Simulation summary

According to r²SCAN+rVV10, a neutral C interstitial in HfPt2Ag (P4/mmm) (32-atom cell, from the pure elements) (remark: doubtful: it includes the strain energy of another functional's geometry) has a formation energy of 2.30 eV.

At the DFT (PBEsol) level, a V_O (q = 0) center (site 1 of 2) in RbCO2 (Pbam, #55) (32 atoms per supercell, pure elements as reference) shows a formation energy of 5.28 eV.

At the SevenNet-l3i5 (machine-learned potential) level, a v_S (q = 0) center (site 3 of 4) in VMo2TaS8 (Imm2, #44) (24 atoms per supercell, pure elements as reference) (remark: doubtful: it includes the strain energy of another functional's geometry) shows a formation energy of 2.61 eV.

According to SOGGA, a V_Te (q = 0) center (site 3 of 7) in W2Mo2STe7 (P3m1, #156) (36 atoms per supercell, pure elements as reference) (remark: doubtful: it includes the strain energy of another functional's geometry) has a formation energy of 2.89 eV.

According to PET-OMat-S+D3(BJ) (machine-learned potential), an In_Ga (q = 0) center in InGaAl2N4 (Amm2, #38) (32 atoms per supercell, pure elements as reference) has a formation energy of 1.12 eV.

At the DFT (PBEsol) level, a neutral Pt vacancy in Sc3RuPt2 (P4/mmm) (24-atom cell, from the pure elements) (remark: doubtful) shows a formation energy of 2.67 eV.

According to r²SCAN+D3(BJ), a V_Hf (q = 0) center (site 2 of 3) in Hf3ZrS4Se4 (P2/m, #10) (24 atoms per supercell, pure elements as reference) has a formation energy of 7.30 eV.

According to DFT (r2SCAN), a V_La (q = 0) center (next to 1 S, 2 Se and 3 Te) in La4Te2SeS (P2/m, #10) (32 atoms per supercell, pure elements as reference) has a formation energy of 2.06 eV.

At the PET-OMat-S (machine-learned potential) level, a B_i (q = 0) center in HfCrFeAl (F-43m, #216) (32 atoms per supercell, pure elements as reference) shows a formation energy of 1.86 eV.

At the DFT (PBEsol) level, a V_K (q = 0) center in K2Pd3Se4 (Fddd, #70) (36 atoms per supercell, pure elements as reference) shows a formation energy of 2.49 eV.

At the hybrid DFT (HSE06) level, a V_Cu (q = 0) center in Y3Cu2Ga9 (C2/m, #12) (28 atoms per supercell, pure elements as reference) (remark: doubtful: it includes the strain energy of another functional's geometry) shows a formation energy of 0.63 eV.

At the DFT (r2SCAN) level, a Sn_Nb (q = 0) center (14-fold site) in Nb4Sn3 (I4/mmm, #139) (Nb-rich limit, 35-atom supercell) shows a formation energy of 2.28 eV.

At the DFT (PBEsol) level, neutral vanadium on the Rh site in Hf2V3Rh (R-3m, #166) (24 atoms per supercell, pure elements as reference) shows a formation energy of 1.77 eV.

According to r²SCAN+D3(BJ)-ATM, a V_Sb (q = 0) center (site 1 of 2) in BaSb (P-62m, #189) (Ba-rich limit, 36-atom supercell) (remark: doubtful: it includes the strain energy of another functional's geometry) has a formation energy of -0.59 eV.

According to r²SCAN+D3(BJ)-ATM, a neutral Se vacancy (site 4 of 4) in Sc2GeSe4 (R3m) (28-atom cell, from the pure elements) (remark: doubtful: it includes the strain energy of another functional's geometry) has a formation energy of 4.03 eV.

According to vdW-DF, a V_P (q = 0) center (site 1 of 4) in PbP2O6 (P21/c, #14) (72 atoms per supercell, pure elements as reference) (remark: doubtful: it includes the strain energy of another functional's geometry) has a formation energy of 9.29 eV.